Calculated properties

crystal; space group; system; theory; remark; result
cubic CoSi2; Fm-3m; (111) cleavage through a layer of substitutional Ta on Co sites, fluorite (C1) structure, 2.05 Ta atoms/nm², i.e. 1 per 4 primitive cells of the cleavage plane, no net charge in the cell, fracture between atomic planes separated by 1.53 Å, both surfaces terminated by Si, Ta located on the relaxed fracture surface; r2SCAN; -; "Bader charge of Ta 0.96 e; shortest Ta-Si distance 2.555 Å; height of Ta above the outermost host atom -0.44 Å"
buckled-dimer Si0.5Ge0.5(100)p(2×2) surface without adsorbates; -; Ta atom (bonded to 5 Cl, and to Ge of the surface) of intact adsorbed TaCl5, adsorbate coverage of 0.82 per nm²; r²SCAN on r²SCAN+rVV10 geometries; "one random arrangement of the alloy; partly dissociated, with a bond stretched by over 18%; less sure, as electrons probably drifted into a level that the hole pulls down"; "Bader charge of Ta (with the core hole, counting its charge) 1.82 e; adsorbate's gain of Bader electrons with the core hole (which overstates the charge transfer) 0.79"